First-principles data

Sn solute in Cu under −0.3 GPa at T = 390 °C was studied in VASP (PBE) (remark: positive pressure is hydrostatic tension), where its solute–vacancy pair binding energy (E_bind) equals 0.397 eV, its impurity relaxation volume equals 11.8 Å3, its activation energy for solute diffusion equals 1.53 eV and its log10 of the impurity diffusion coefficient in cm² s⁻¹ equals -13.63.